Computed values

Nb3VO8 (space group Pmmm), -1.6% uniaxial strain parallel to [100] / DFT-r2SCAN / lattice constant a 2.964 Å / unit-cell edge length b 6.774 Å / lattice constant c 6.846 Å / calculated density 5.529 g/cm^3 / mean distance to the closest neighbouring atom 1.995 Å / minimum first-shell distance around Nb 1.985 Å
SrAg2Te2 (space group P-3m1) / DFT-HSE06 / lattice constant a 4.712 Å / lattice constant c 7.698 Å / calculated density 6.265 g/cm^3 / mean distance to the closest neighbouring atom 2.978 Å / shortest Ag–X distance (X any atom) 2.891 Å